DFT results

At the DFT (PBEsol) level, the Pd4W(001) surface [#87] (9.6 Å film) shows a density of states within about 0.2 eV of the Fermi level of 0.884 states/eV per atom.
According to rVV10, a (100) thin film of Ga3Pt2Mg4 (about 14 Å thick (on the ordered crystal's own axes), with Li for the outermost Mg) has a density of states within about 0.2 eV of the Fermi level of 0.393 states/eV per atom.
According to HISS, the (110) surface of YRhGe [Pnma] (5.4 Å film) has a density of states within about 0.2 eV of the Fermi level of 0.410 states/eV per atom.
According to r2SCAN meta-GGA, the Zn2Pd5Si(100) surface [#55] (13.4 Å film) has a density of states within about 0.2 eV of the Fermi level of 0.301 states/eV per atom.
At the DFT-LDA level, a (10-10) thin film of TlYMg (about 13 Å thick, with Au for the outermost Tl) shows a density of states within about 0.2 eV of the Fermi level of 0.486 states/eV per atom.
According to r²SCAN+SOC, the Al3In2PdY3(10-10) surface [#189] (12.3 Å film) has a density of states within about 0.2 eV of the Fermi level of 0.572 states/eV per atom.
At the DFT (PBEsol) level, AlW4Ta5 [#123] shows a density of states within about 0.2 eV of the Fermi level of 0.526 states/eV per atom.
According to DFT (PBEsol), the GaAgSc(10-10) surface [#189] (19.2 Å film) (remark: doubtful) has a density of states within about 0.2 eV of the Fermi level of 0.546 states/eV per atom.
According to DFT (PBEsol), Au3Hf2 [#129] has a density of states within about 0.2 eV of the Fermi level of 0.356 states/eV per atom, a shear modulus (Hill average) of 63.80 GPa, a Young's modulus (Hill average) of 170.0 GPa, an elastic constant C11 of 206.5 GPa, an elastic constant C12 of 162.4 GPa and an elastic constant C13 of 127.8 GPa.
At the r²SCAN+rVV10 level, the NiPtCoFe(100) surface [#119] (5.5 Å film) shows a density of states within about 0.2 eV of the Fermi level of 0.817 states/eV per atom, a spin polarisation near the Fermi level of -62.22 % and a largest spin moment on one atom of 3.318 μB.
According to r2SCAN meta-GGA, the Ga2Rh4La3(010) surface [#12] (6.3 Å film) has a density of states within about 0.2 eV of the Fermi level of 0.508 states/eV per atom.
According to DFT (PBEsol), the Al3Sc2La(110) surface [#123] (9.8 Å film) has a density of states within about 0.2 eV of the Fermi level of 0.610 states/eV per atom.